rhombohedral AgVO3 (R3c)
functional: r2SCAN+rVV10
density: 6.25 g/cm³
energy above competing phases: 76 meV/atom
cohesive energy: 5.14 eV/atom
measured: AgVO3 (orthorhombic): density 5200 kg/m³

orthorhombic Cs2NiTe2 (Cmmm)
functional: r2SCAN+rVV10
density: 5.48 g/cm³
energy above competing phases: 34 meV/atom
cohesive energy: 3.14 eV/atom

cubic Pt6AlSn (Fm-3m)
functional: r2SCAN
density: 17.60 g/cm³
energy above competing phases: 23 meV/atom
cohesive energy: 5.64 eV/atom
states at Fermi level: 0.50 per eV per atom

Sr7LaBi6Br2 (P4/mmm)
functional: r2SCAN+rVV10
density: 6.03 g/cm³
energy above competing phases: 90 meV/atom
cohesive energy: 3.55 eV/atom
states at Fermi level: 0.49 per eV per atom

NaMg5CdInO8 (Pm)
functional: r2SCAN
density: 3.94 g/cm³
energy above competing phases: 170 meV/atom
cohesive energy: 4.56 eV/atom

hexagonal Mn3Ir (P6_3/mmc)
functional: r2SCAN
density: 10.49 g/cm³
energy above competing phases: 28 meV/atom
cohesive energy: 4.54 eV/atom
states at Fermi level: 0.51 per eV per atom
measured: Mn3Ir (L12 (AuCu3 type), Pm-3m): density 11070 kg/m³

rhombohedral CsTlTi4V6O24 (R-3)
functional: r2SCAN+U
density: 3.69 g/cm³
energy above competing phases: -5 meV/atom

orthorhombic Hf2TiPt3Zn3 (Pnma)
functional: r2SCAN
density: 13.10 g/cm³
energy above competing phases: 85 meV/atom
cohesive energy: 5.10 eV/atom
states at Fermi level: 0.58 per eV per atom